α-cristobalite SiO2(101) with 4.9 single silanols per nm², etch step (*O)SiF2(CH3) + HF(g) + H2O(g) → *OH + H2O(g) + SiF3(CH3)(g) (HF breaking the last Si-O back bond, with H2O as the proton's relay), 1.63 nm² cell; r2SCAN+rVV10 (remark: this method missed its lab check on barriers); reaction barrier measured from the adsorbed initial state 0.87 eV; TS energy relative to isolated reactants -0.58 eV; reverse barrier from the adsorbed products 0.57 eV; ΔE$_{overall}$ (maximum of later-state minus earlier-state energy, incl. desorption) 1.40 eV